DFT results

When Ni7Zn (space group Fm-3m) is calculated with hybrid DFT (HSE06), the volume per atom is 11 Å3/atom.
When In4Al3GaO12 (space group P-1, no. 2) is calculated with hybrid DFT (HSE06), the computed direct gap Eg,dir is 4.059 eV.